crystal; space group; system; functional; remark; result
polar orthorhombic (Pca21) HfO2; -; (111) film at -2% biaxial strain, uniform polarization reversal through the tetragonal structure; HSE06 on r²SCAN+rVV10 geometries; not checked against measurements; polarization switching barrier 55.2 meV per formula unit
HCO* on Al/Sc-terminated Al3Sc(111); -; -; rev-vdW-DF2; this method missed its lab check; ΔE_f (vs. CH4(g), H2O(g), H2(g)) 0.96 eV
gas-phase dissociative electron attachment e⁻ + Zr(NH2)2(NMe2) → Zr(NH2)2⁻ + NMe2; -; -; PBE0-D3(BJ)//ωB97X-D3(BJ); not checked against measurements; thermochemical threshold at 0 K 3.50 eV
Zr5Pb3Te; P63/mcm; r2SCAN structure; HSE06 + Boltzmann transport with a constant mean free path; the same calculation in r2SCAN missed its lab check; "low-field ordinary Hall constant at 295 K for a field applied along the a direction (positive if hole-like) 21.6 ×10⁻¹⁰ m³/C; weak-field ordinary Hall constant at 295 K for a c-axis field (positive if hole-like) -26.7 ×10⁻¹⁰ m³/C; direction-averaged initial slope dρ_H/dB of the ordinary Hall resistivity at 295 K (negative if electron-like) 5.47 ×10⁻¹⁰ m³/C"
PhEt adsorbed on hydroxylated α-Al2O3(0001), with 15.3 bridging OH per nm²; -; non-dissociative adsorption, θ = 0.73 nm⁻²; r²SCAN+rVV10; not checked against measurements; binding energy to the surface (negative if bound) -0.68 eV
non-crystalline In–Ga–Zn oxide with [In]:[Ga]:[Zn] = 5:1:6; -; "O atom (neighbours Zn at 1.91 Å (which has 4 O), Zn at 1.97 Å (4 O), Zn at 2.01 Å (5 O), In at 2.30 Å (6 O); 2.37 Å from the defect) with the most spin in its sphere at interstitial H (charge 0; as H on metal; nearest metals Zn at 1.6 Å, Zn at 1.8 Å, Zn at 2.4 Å, Zn at 3.2 Å and Zn at 3.3 Å)"; LAK on r²SCAN geometries; "a learned potential made the glass; the structure isn't a minimum in HSE06; this form is never the stable one in HSE06"; "A_iso(¹⁷O) -45.0 MHz; ¹⁷O hyperfine coupling A_xx (smallest-magnitude principal value) -7.0 MHz; principal ¹⁷O hyperfine coupling constant of intermediate magnitude -7.0 MHz; ¹⁷O hyperfine tensor eigenvalue of greatest magnitude -120 MHz"
Ni5Al3; Cmmm; -; rev-vdW-DF2; -; mean atomic volume 11.6 Å3/atom
gas-phase fragmentation of the TeOF⁻ anion to TeF⁻ and atomic oxygen; -; -; ωB97M-V//ωB97X-D3(BJ); not checked against measurements; D(0 K) 3.63 eV
an isolated pair of neutral S and Ru atoms; -; lowest electronic state found, classical scattering by the repulsive part of the potential, S striking Ru at rest, by laboratory energy; scalar-relativistic r²SCAN; not checked against measurements; "−(1/N)(dE/dx)_n at E = 132 eV 176 eV Å²; −(1/N)(dE/dx)_n at E = 395 eV 335 eV Å²; −(1/N)(dE/dx)_n at E = 1317 eV 579 eV Å²; −(1/N)(dE/dx)_n at E = 3952 eV 840 eV Å²"
non-crystalline In–Ga–Zn oxide with [In]:[Ga]:[Zn] = 1:2:1; -; "H atom (no metal; nearest O at 2.44 and 2.65 Å; H at 0.748 Å) at an O vacancy holding two H (charge +1; as H2; the missing O was bonded to 1 In, 1 Ga and 1 Zn; nearest metals Ga at 2.0 Å, Zn at 2.0 Å, In at 2.9 Å, Ga at 3.1 Å and Ga at 3.2 Å)"; HSE06 on r²SCAN geometries; "a learned potential made the glass; this form is never the stable one in HSE06"; s contribution to the local spin moment in the PAW sphere 0.010 electrons
cubic diamond (C); -; substitutional N (NC), q = +1, no scattering by free electrons or holes; HSE06 (partly with r²SCAN force constants) + T-matrix and Boltzmann transport; the same calculation in r2SCAN missed its lab check on dopants that give free carriers; defect density required to reduce the lattice thermal conductivity by 10% at 300 K 4.4e+19 per cm³
Cl in place of one N atom in the top plane of the TiN(100) surface; -; Cl does not stay on-site when relaxed; RPBE on rescaled rev-vdW-DF2 geometries; "the same calculation in rev-vdW-DF2 missed its lab check on pure metals; run without spin, though it may be magnetic"; "substitution energy (Cl taken from gaseous HCl minus ½ H2, N returned to gaseous NH3 minus 3/2 H2) -0.32 eV; segregation energy E_seg with respect to the same type of site at a depth of 4.3 Å (negative if this site is favoured) -4.73 eV"
fluorite-type H2Lu; -; r2SCAN-optimized geometry; DFT-PBEsol; -; "G/A (ballistic) across (001) 0.494 ×10¹⁵ S/m²; G/A (ballistic) across (110) 0.534 ×10¹⁵ S/m²; G/A (ballistic) across (111) 0.568 ×10¹⁵ S/m²"
non-crystalline In–Ga–Zn oxide with [In]:[Ga]:[Zn] = 1:1:2; -; O atom (bonded to 1 In, 1 Ga and 2 Zn at 1.81 to 2.16 Å), melt-quench model no. 3, without defects; HSE06 on r²SCAN geometries; "such values missed their lab check; a learned potential made the glass"; ¹⁷O quadrupole coupling C_Q (eQV_zz/h) -1.69 MHz
amorphous Hf2Si2O5N2; -; reaction Si-N + H2O → Si-OH + H-N of one molecule with one Si-N bond, lowest found in a search over such bonds; r²SCAN+rVV10; "this method missed its lab check on reaction energies; a learned potential made the glass; the search is unsure in glasses with a metal"; overall reaction energy from the free gas molecule and guest-free glass to the product (negative if downhill) -2.39 eV
hydroxylated (-111)-oriented monoclinic ZrO2 surface with 2.3 × 10¹⁴ terminal OH, 2.3 × 10¹⁴ bridging OH and 2.3 × 10¹⁴ H2O per cm²; -; band of the free O-H stretch of hydrogen-bonded OH2 bonded to Zr (3 modes per cell), computational cell 1.3 nm² in area; DFT-PBEsol; such values missed their lab check in r2SCAN+rVV10; intensity-weighted band centre (harmonic) 3622 1/cm
the gas-phase reaction LaCp2(NH2) → LaCp2 + NH2; -; -; ωB97M(2)//PBE0-D3(BJ); not checked against measurements; bond-breaking enthalpy at 298 K 394.6 kJ/mol
Ta in place of Hf at the 180° domain wall on (010) in polar orthorhombic (Pca21) HfO2; -; with the tetragonal pattern kept and the polar layers in register, charge +1, defect at (0, 0, 0) of the non-polar parent's cell, one defect per 53 Å² of wall; PBEsol on r²SCAN+rVV10 geometries; "not checked against measurements; uncorrected for its images' field, which can attract the wall"; "binding energy between defect and domain wall, E_b > 0 for attraction 0.190 eV; abs(E_domain 1 − E_domain 2) of the defect 0.001 eV"
otherwise clean silicon (001)-(2×1) surface whose top atomic layer is germanium; -; "reaction SiHCl* → SiH* + Cl* (decomposition of an adsorbed fragment; the group's Cl moves to a surface Ge atom that is three or more bonds from its site) bridging neighbouring atoms of two dimers in one row (Ge and Ge), slab model with a 2.36 nm² lateral cell"; r²SCAN+rVV10; -; "TS distance between the Cl and Ge atoms that become bonded 2.31 angstrom; R(Si-Cl) in the transition-state geometry, bond broken 3.16 angstrom; lower bound on the magnitude of the imaginary frequency at the transition state 75 1/cm"
CoF2 adsorbate on CoSi2(111), Si-terminated; -; -; rev-vdW-DF2; some starts fell apart, so it may be short-lived; "shortest Co-Si distance (adsorbate Co, surface Si) 2.30 angstrom; shortest bond from adsorbate Co to surface Co 2.39 angstrom; shortest F-Si distance (adsorbate F, surface Si) 1.73 angstrom; length of the Co–F bond in the adsorbed state 2.11 angstrom"
MgBr(OH)⁺ → MgBr⁺ + OH (gas phase); -; -; ωB97M-V//ωB97X-D3(BJ); not checked against measurements; D(0 K) 1.81 eV
native oxide of tungsten, modeled as amorphous WO3 with 4.1 OH per nm²; -; "reaction Hf(NMe2)4 → HfC8H24N4(H2)* (in which the surface's O-H bond parts, with what it took from the surface in brackets; Hf(NMe2)4 = tetrakis(dimethylamido)hafnium), 1.46 nm² periodic slab, gas held at 10 Pa"; transition-state theory on r²SCAN+rVV10; "this method missed its lab check on sticking probabilities; no saddle was found; one patch of a glass that a learned potential made"; log10 of forward reaction events per site per second at 250 °C, disregarding the reverse reaction 4.1
rs-MgO (16-f.u. supercell, 2 Mg replaced with Sr); -; single quasirandom configuration, fully relaxed at zero pressure; DFT-PBEsol; not checked against measurements; energy relative to 0.875 rock-salt MgO + 0.125 rock-salt SrO 227.2 meV per formula unit
gaseous Mo(O)EtCl; -; name: chloro(ethyl)oxomolybdenum; binary-encounter-Bethe (BEB) theory on Hartree-Fock orbitals with an ωB97M-V threshold; "not checked against measurements; Hartree-Fock's electronic state may differ from DFT's; a ground state's spin is unsure"; "electron-impact ionisation rate coefficient for Maxwellian electrons at kT = 2 eV 5.5e-16 m³/s; electron-impact ionisation rate coefficient for Maxwellian electrons at kT = 3 eV 3.5e-15 m³/s; electron-impact ionisation rate coefficient for Maxwellian electrons at kT = 5 eV 2e-14 m³/s; electron-impact ionisation rate coefficient for Maxwellian electrons at kT = 10 eV 1e-13 m³/s"